DFT results

SiO2 (amorphous, 4.1 surface OH per nm²), C atom (in a molecule with no bond to the surface; bonded to 3 H and Hf; C-Hf 2.27 Å) of intact adsorbed HfCp2Me2, coverage 0.69 per nm²; PBEsol ΔSCF on r²SCAN+rVV10 geometries (remark: its lab check passed, but had no case like this; one small patch, and a learned potential made the glass; the surface is metastable, as it has a lower form); C 1s XPS peak position on a binding-energy scale zeroed at the adsorbate-free surface's vacuum level and calibrated with one measured line: 288.69 eV